rev-vdW-DF2 predicts that Ni(111) slab with a PF₃ adsorbate layer (slab cell with a surface area of 0.85 nm²) has an eΦ at an adsorbate coverage of 1.2 per nm² of 5.43 eV, a layer-averaged Bader charge of the adsorbates at a surface density of 1.2 nm⁻² of -0.02 e, an eΦ at an adsorbate coverage of 2.4 per nm² of 5.49 eV, a layer-averaged Bader charge of the adsorbates at a surface density of 2.4 nm⁻² of -0.01 e, an eΦ at an adsorbate coverage of 3.5 per nm² of 5.52 eV and a layer-averaged Bader charge of the adsorbates at a surface density of 3.5 nm⁻² of 0.00 e.

B3LYP-D4/C-PCM gives the first transition state in the aqueous cleavage of the Si-C bond of Si(OSiH3)2(OH)-CH3 (a cluster model of a low-k organosilicate) by water (3 further explicit waters, in pure water, associative path; at this point: Si-O forms and 2 H transfers) a Si–C(leaving group) distance of 1.880 Å, an imaginary frequency magnitude of 681 cm^-1, a length of the forming Si–O bond of 1.833 Å and an angle between the incoming and leaving groups at the reaction center of 93 °.

r2SCAN predicts that an O atom (bonded to 2 In and 2 Zn; 3.69 Å from the defect) at an O vacancy (charge +2; the missing O was bonded to 2 In and 1 Zn; nearest metals Zn at 2.0 Å, In at 2.4 Å, In at 2.5 Å, In at 3.4 Å and In at 3.5 Å) in amorphous In-Ga-Zn oxide (In:Ga:Zn = 5:1:3) (remark: such values missed their lab check; a learned potential made the glass) has a NQCC C_Q for ¹⁷O of -3.89 MHz and an electric field gradient asymmetry parameter of 0.34.

DD-PBE0 on HSE06 geometries gives Ni replacing In in bixbyite indium(III) oxide (charge 0, spin 1/2, on the In site with 6 O at a mean 2.18 Å, about Ci symmetry, nucleus: In with 6 O at 2.12 to 2.24 Å, 3.79 Å from the atom with the most spin, mean of 2 alike) a CQ(¹¹⁵In) of -136 MHz and a N↑ − N↓ in the atom's Voronoi cell of 0.001 electrons.

r2SCAN gives the 24 In atoms in a-InGaZnO₄ (low density, 5.24 g/cc) (sample 6, generated by quenching, no defect introduced) (remark: not checked against measurements; a learned potential made the glass) an initial-state σ(ΔEB) of In 1s across atoms of 0.27 eV, a most negative initial-state In 1s XPS chemical shift from the mean binding energy of -0.58 eV and a highest initial-state In 1s binding energy minus the mean for the same atoms of 0.50 eV.

HSE06 ΔSCF on r2SCAN+rVV10 geometries gives a Ru atom (in C7H9Ru; bonded to 5 C, and to 3 O and Hf of the surface) of the adsorbed product of the step O-H* + Ru(EtCp)2 → O-Ru(EtCp)* + EtCpH on (1̄11)-oriented monoclinic HfO₂ after surface hydroxylation (2.3 × 10¹⁴ terminal and 2.3 × 10¹⁴ bridging OH groups/cm²) (adsorbed at a surface density of 0.76 × 10¹⁴ per cm²) (remark: not checked against measurements; the product may have lower forms; less sure for a transition metal in a compound) a core-level Ru 3d5/2 binding-energy shift (relative to Ru bonded to 10 C in gaseous Ru(EtCp)2) of 0.38 eV.

HSE06 predicts that an interstitial Mn atom in diamond cubic silicon (most stable geometry for each charge state) has an elastic dipole P at charge +2, Fermi level at the valence band maximum, with Pij = P δij (positive for expansion of the host) of 6.7 eV.

HSE06 predicts that H adsorbed on a freestanding phosphorene monolayer (remark: such sites, shapes and spins missed their lab check) has a H atom height h relative to the outer atomic plane of the sheet at charge 0 of 1.63 Å, a q_Bader(H), charge state 0 of -0.45 e, a total spin magnetization for charge state -1 of 0.0 μB, a H–P bond length to the nearest neighbor (q = -1) of 1.45 Å, a H atom height h relative to the outer atomic plane of the sheet at charge -1 of 1.81 Å and a q_Bader(H), charge state -1 of -0.47 e.

r2SCAN with semicore states predicts that an O atom (bonded to 3 In and 1 Ga at 1.87 to 2.43 Å) in a-In–Ga–Zn–O with cation ratio In:Ga:Zn = 10:1:1 (sample 2, generated by quenching, no defect introduced) (remark: such values missed their lab check; a learned potential made the glass) has a NQCC C_Q for ¹⁷O of 4.05 MHz.

HSE06 (partly with r2SCAN force constants) + T-matrix and Boltzmann transport predicts that H on a lattice site in diamond (carbon) (off-centre H configuration, q = +1, n_def = 1 × 10^20 cm^-3, phonon–electron scattering omitted) (remark: the same calculation in r2SCAN missed its lab check on dopants that give free carriers; from a small supercell, whose images affect the defect strongly) has a lattice contribution to the thermal conductivity at 200 K of 1450 W/(m·K), a lattice contribution to the thermal conductivity at 400 K of 559 W/(m·K) and a lattice contribution to the thermal conductivity at 600 K of 451 W/(m·K).

transition-state theory on r2SCAN+rVV10 predicts that the reaction O-H* + MoOCl4 → O-MoOCl3* + HCl at a full inhibitor layer of butylphosphonic acid (bound by BuPO3H2 + OH* → PC4H10O3* + H2O; 5.4 per nm²), less one molecule per cell, on amorphous Al₂O₃ with 7.2×10¹⁴ OH/cm² (1.11 nm² slab cell, gas phase at 10 Pa) (remark: not checked against measurements; from a constrained structure, not a true saddle; one patch of a glass that a learned potential made; the reference layer relaxed to a lower form; the slab has a lower form; the true top may be higher; with estimated vibrations) has a common logarithm of the net per-site reaction rate in s⁻¹ at 250 °C, competition from other reactions ignored of -8.1, a common logarithm of the net per-site reaction rate in s⁻¹ at 400 °C, competition from other reactions ignored of -6.4 and a common logarithm of the net per-site reaction rate in s⁻¹ at 550 °C, competition from other reactions ignored of -5.3.

LDA gives Ca-doped tetragonal (P42/nmc) Hf₀.₅Zr₀.₅O₂ with Ca on 3.12% of cation sites and compensating vacancies on 1.56% of O sites (stress-free, Zr₁₆Hf₁₅CaO₆₃ SQS supercell, one configuration) (remark: the same calculation in r2SCAN+rVV10 missed its lab check) an energy difference from the polar Pca2_1 phase, E − E(Pca2_1) of 20.0 meV per formula unit.

HSE06 on r2SCAN geometries gives P63mc 4H-SiC with 6.25% P occupancy of the Si sublattice (3.0×10²¹ cm⁻³) (neutral impurity under periodic boundary conditions, cubic-like (k) site surrounded by 4 C, site-symmetry group 3m, cell held at the undoped r2SCAN lattice, without spin-orbit coupling) (remark: not checked against measurements; another form is close in energy, and other methods may prefer it) a penetration of the Fermi level into the rigid conduction band of the undoped host filled with as many electrons of 0.547 eV and a rigid-band DOS at EF of the host at the same n-type carrier concentration of 1.1e+22 per eV per cm³.

dielectric-dependent range-separated hybrid r2SCAN predicts that Ge-for-S substitution in suspended single-layer GeS with puckered (phosphorene-like) structure (remark: the defect holds the carrier little better than the perfect sheet does; an unsure charge correction; such values missed their lab check) has an E(2+/1+) - E_VBM of -0.25 eV, an E_CBM - E(2+/1+) of 3.71 eV and a (+2/+1) charge transition level relative to the vacuum level of -6.39 eV.

transition-state theory on r2SCAN+rVV10 predicts that the reaction O-H* + Ru(EtCp)2 → O-Ru(EtCp)* + EtCpH (Ru(EtCp)2 = bis(ethylcyclopentadienyl)ruthenium) at a full inhibitor layer of ethanol (bound by EtOH + OH* → C2H5O* + H2O; 4.7 per nm²), less one molecule per cell, on amorphous Ta₂O₅ with 4.7×10¹⁴ OH/cm² (1.27 nm² slab cell, gas phase at 10 Pa) (remark: not checked against measurements; from a constrained structure, not a true saddle; one patch of a glass that a learned potential made; the slab has a lower form; with estimated vibrations) has an Arrhenius Ea of the reaction from the adsorbed state at 250 °C of 1.72 eV, a base-10 logarithm of the Arrhenius A factor for reaction from the adsorbed precursor state in s⁻¹ at 250 °C of 12.0, a log10[k(250 °C)/s⁻¹] for the adsorbed precursor state reacting of -4.5, a log10 of the rate constant of the reverse reaction in s⁻¹ at 250 °C of 9.8 and a decadic logarithm of the reaction probability per incident molecule at 250 °C of -15.6.

scalar-relativistic PBE0 gives an isolated pair of neutral P and Sb atoms (lowest electronic state found, relative to the separate atoms) (remark: not checked against measurements) an E_int at R = 0.25 Å of 8121.3 eV, an E_int at R = 0.3 Å of 5420.1 eV, an E_int at R = 0.35 Å of 3742.8 eV, an E_int at R = 0.45 Å of 1903.3 eV, an E_int at R = 0.5 Å of 1415.1 eV and an E_int at R = 0.6 Å of 837.9 eV.

r2SCAN + T-matrix and Boltzmann transport predicts that Al replacing B in zinc blende boron phosphide (N_defect = 1E+20 cm-3, zero defect charge) (remark: this method missed its lab check) has a mean phonon-defect scattering rate τ⁻¹ at a frequency of 1.5 THz of 0.047 ns⁻¹, a mean phonon-defect scattering rate τ⁻¹ at a frequency of 2 THz of 0.16 ns⁻¹, a mean phonon-defect scattering rate τ⁻¹ at a frequency of 3 THz of 0.91 ns⁻¹, a mean phonon-defect scattering rate τ⁻¹ at a frequency of 4 THz of 4.0 ns⁻¹, a mean phonon-defect scattering rate τ⁻¹ at a frequency of 6 THz of 180 ns⁻¹ and a mean phonon-defect scattering rate τ⁻¹ at a frequency of 8 THz of 140 ns⁻¹.

HSE06 gives the O-site Cl dopant in amorphous InGaZnO (In/Ga/Zn = 2/1/1) (first shell of the O site before the defect is introduced: Zn at 1.94 Å, In at 2.12, 2.14 and 2.19 Å) (remark: a learned potential made the glass; not checked against measurements; one site in one model; includes a lasting rearrangement of the glass) an E_CBM - E(1+/1-) of -0.51 eV.

r2SCAN+rVV10 predicts that polar orthorhombic HfO₂ (space group 29) with cation-site Mn at 3.12% and compensating O vacancies on 1.56% of the O sublattice (stress-free, Hf₃₁MnO₆₃ SQS supercell, one configuration) (remark: not checked against measurements) has a one third of the trace of the optical dielectric tensor of 4.72.

rev-vdW-DF2 predicts that the reaction acac* → CH3C(O)CHC(CH2)O* + H* on Si-terminated PtSi(011) (axes b < a < c) (acac: acetylacetonate) (remark: not checked against measurements) has an energy of reaction with all species adsorbed separately of -0.62 eV.

HSE06 (partly with r2SCAN force constants) + T-matrix and Boltzmann transport gives nitrogen vacancies in wurtzite aluminum nitride [P6₃mc] (charge state +1, free-carrier scattering neglected, defect concentration 1 × 10²⁰ cm⁻³, directionally averaged) (remark: the same calculation in r2SCAN missed its lab check on dopants that give free carriers; the defect's scattering is probably a little low; a lower structure may have been missed; this charge state may not be the stable one) a lattice thermal conductivity (T = 300 K, boundary mean free path Λb = 20 nm) of 29.0 W/(m·K), a lattice thermal conductivity (T = 300 K, boundary mean free path Λb = 100 nm) of 60.2 W/(m·K) and a lattice thermal conductivity (T = 300 K, boundary mean free path Λb = 1000 nm) of 109 W/(m·K).

binary-encounter-Bethe (BEB) theory on Hartree-Fock orbitals with an ωB97M-V threshold predicts that gaseous HfCl(OMe) (name: chloro(methoxo)hafnium) (remark: not checked against measurements; Hartree-Fock's electronic state may differ from DFT's; the spin-orbit correction may lower a closed shell slightly too much) has an electron-impact TICS at 8 eV of 0.175 Å², an electron-impact TICS at 10 eV of 0.942 Å², an electron-impact TICS at 12 eV of 1.59 Å², an electron-impact TICS at 15 eV of 3.15 Å², an electron-impact TICS at 20 eV of 5.78 Å² and an electron-impact TICS at 30 eV of 9.20 Å².

ωB97X-D3(BJ) predicts that gaseous Mg(OH)⁻ (singlet, anion of: hydroxomagnesium) has a harmonic wave number ν̃ of vibration 1 of 3 in order of increasing energy of 260 cm^-1, a harmonic wave number ν̃ of vibration 2 of 3 in order of increasing energy of 573 cm^-1 and a harmonic wave number ν̃ of vibration 3 of 3 in order of increasing energy of 3934 cm^-1.

RPBE on r2SCAN+rVV10 geometries predicts that the Au(111)/wz-Al₀.₆₇Sc₀.₃₃N(0001)/Au(111) heterostructure under short-circuit conditions (8 cation layers thick, ordered alloy with minority cations in zigzag chains, fcc Au strained to match the film, abrupt interfaces, single domain) (remark: not checked against measurements; an electrode reconstructed) has an out-of-plane E-field in the film (negative if depolarizing) of -3.8 MV/cm.

rev-vdW-DF2 predicts that cyclo-C(CCH₂)CHCHCHCH adsorbed on the Al/Ir-terminated IrAl(110) surface (remark: this method missed its lab check) has an adsorption energy E_ads (negative = bound) of -3.07 eV and a formation energy relative to CH₄(g) and H₂(g) of 7.11 eV.

r2SCAN gives tetragonal (P42/nmc) ZrO2 with Al on 12.5% of the cation sites and F on 6.25% of the anion sites (stress-free, one quasi-random Zr28Al4O60F4 cell) (remark: the same calculation in r2SCAN+rVV10 missed its lab check; the tetragonal cell is distorted, and is tetragonal only on average) an average low-frequency dielectric constant at constant strain of 37.7, an ε_min^S (static, smallest principal value) of 18.5, an intermediate principal component of the static permittivity tensor (clamped) of 42.1 and a maximum principal static dielectric constant, strain-clamped of 52.3.

r2SCAN ΔSCF predicts that an O atom (neighbours Ga at 1.85 Å (which has 4 O), In at 2.04 Å (4 O), In at 2.14 Å (6 O); H at 2.26 Å; 2.26 Å from the defect) at interstitial H (charge -1; as H on metal; nearest metals Ga at 1.5 Å, In at 1.9 Å, In at 3.1 Å, Ga at 3.2 Å and Ga at 3.2 Å) in amorphous indium gallium oxide with an atomic In:Ga ratio of 1:1 (remark: not checked against measurements; a learned potential made the glass; usually not the lowest form at this charge; without the cell's charged background, about 0.2 eV higher per unit of positive charge) has a ΔEB(O 1s) with respect to the pristine-film O average of -0.29 eV.

r2SCAN+rVV10 gives a free-standing (100) film of 6 cation layers cut from antipolar orthorhombic (Pbca) ZrO2 (indexed on a 10.1 × 5.3 × 5.1 Å cell, with 1 NH3 taken up on each face per 27 Å² cell) (remark: not checked against measurements; sensitive to the arrangement of H; the k-mesh can miss a band edge) an ionisation energy (mean of both faces) of 5.49 eV, an electron affinity averaged over both surfaces of 1.31 eV and a computed band gap (counting any surface states) of 4.18 eV.

r2SCAN + T-matrix and Boltzmann transport gives Pt on Si's site in 3C-SiC [F-43m] (charge +2, no free-carrier scattering, 1e20 defects/cm³) (remark: this method missed its lab check on dopants that give free carriers) an average phonon-defect scattering rate at 2 THz due to the mass difference only of 3.8 ns⁻¹, an average phonon-defect scattering rate at 3 THz due to the mass difference only of 51 ns⁻¹, an average phonon-defect scattering rate at 4 THz due to the mass difference only of 780 ns⁻¹, an average phonon-defect scattering rate at 6 THz due to the mass difference only of 130 ns⁻¹, an average phonon-defect scattering rate at 8 THz due to the mass difference only of 64 ns⁻¹ and an average phonon-defect scattering rate at 12 THz due to the mass difference only of 63 ns⁻¹.

r2SCAN gives Sb on a lattice site neighboring S on a lattice site in germanium-I (at the measured lattice, charge +1, C3v symmetry, local vibrational mode: the only one, 2-fold degenerate) a harmonic frequency shift Δω for ³⁴S relative to ³²S at the defect's sulfur site of -4.3 cm^-1.

rev-vdW-DF2 gives CH₃C(CH₃)NCCH₃ on Al-terminated θ-CuAl₂(001) a net charge of the adsorbed species by Bader analysis of -1.54 e, a work-function difference between the surface with and without the adsorbate, one adsorbate per 1.46 nm² of -0.64 eV and a harmonic ν_max of the adsorbate of 3020 cm^-1.

r2SCAN+rVV10//rev-vdW-DF2 predicts that the reaction 6 Al(N(CH3)2)3(g) + 1/2 [ScCl3]2(g) → Al3Sc(s) + 3 AlCl(g) + 18 CH3NCH2(g) + 9 H2(g) (remark: this method missed its lab check, putting depositions too far uphill) has an electronic energy of reaction of 34.43 eV, a free energy of reaction, ΔGr, at 200 °C and a partial pressure of 1 bar for each gas of 14.26 eV, a free energy of reaction, ΔGr, at 300 °C and a partial pressure of 1 bar for each gas of 10.75 eV and a free energy of reaction, ΔGr, at 400 °C and a partial pressure of 1 bar for each gas of 7.22 eV.